Calculated properties

C14H11F6N2OP (P-1)
functional: r2SCAN+rVV10
Vzz(P): -0.42 ×10²¹ V/m²
P quadrupolar asymmetry parameter ηQ: 0.80
Vzz(O): -13.8 ×10²¹ V/m²
O quadrupolar asymmetry parameter ηQ: 0.48
magnitude of the O quadrupole coupling constant: 8.55 MHz
O NQR frequency ν_NQR (highest line): 2.46 MHz

tetragonal Sr4Ag2N (I4/mmm, tetragonal)
functional: DFT (r2SCAN)
Vzz(Ag): 3.01 ×10²¹ V/m²
Ag quadrupolar asymmetry parameter ηQ: 0.00
Vzz(N): 1.17 ×10²¹ V/m²
N quadrupolar asymmetry parameter ηQ: 0.00
magnitude of the N quadrupole coupling constant: 0.581 MHz
N NQR frequency ν_NQR (highest line): 0.435 MHz